Calculated properties

Task: estimate the mBJ result for LiMg4Sb3 [R-3m].
Answer: calculated minimum direct gap minus fundamental gap with the modified Becke–Johnson potential 0.81 eV

Task: estimate the mBJ result for RbNbS2 [R3m, rhombohedral].
Answer: calculated minimum direct gap minus fundamental gap with the modified Becke–Johnson potential 0.31 eV

Q: What does mBJ give for GaGe2Te [R3m, rhombohedral]?
A: The calculated minimum direct gap minus fundamental gap with the modified Becke–Johnson potential is 0.00 eV.

Q: What does mBJ give for Sn2TeSe3 [P-3m1, trigonal]?
A: The calculated minimum direct gap minus fundamental gap with the modified Becke–Johnson potential is 0.08 eV.

Q: What does mBJ give for NiAs-type barium monoxide?
A: The calculated minimum direct gap minus fundamental gap with the modified Becke–Johnson potential is 0.03 eV.

Q: What does mBJ give for AgAu3O6 [P1]?
A: The calculated minimum direct gap minus fundamental gap with the modified Becke–Johnson potential is 0.22 eV.

Task: estimate the mBJ result for Li3PH2 [Pmc21, orthorhombic].
Answer: calculated minimum direct gap minus fundamental gap with the modified Becke–Johnson potential 0.04 eV

Q: What does mBJ give for BiAs (bismuth arsenide) [R3m, rhombohedral]?
A: The calculated minimum direct gap minus fundamental gap with the modified Becke–Johnson potential is 0.24 eV.

Q: What does mBJ give for Zn4SI6 [R3, rhombohedral]?
A: The calculated minimum direct gap minus fundamental gap with the modified Becke–Johnson potential is 0.00 eV.

Task: estimate the mBJ result for Sr2AsCl [R-3m, rhombohedral].
Answer: calculated minimum direct gap minus fundamental gap with the modified Becke–Johnson potential 0.16 eV

Q: What does mBJ give for LuAgSe2 [P-3m1, trigonal]?
A: The calculated minimum direct gap minus fundamental gap with the modified Becke–Johnson potential is 0.37 eV.